First-principles data

Crystal, Space group, Functional, Result
Ba7Rh2O11, I4/mmm, r²SCAN, occupied O p-band center -2.37 eV
Li2CoFe3O6, C2, r²SCAN+U, volumetric mass density 4.97 g/cc; energy relative to competing phases 42 meV atom⁻¹
Ta5Ge4, I4/m, r²SCAN, volume per atom 18.7 A^3/atom
CdKP, P63/mmc, r²SCAN, bulk modulus K 33 GPa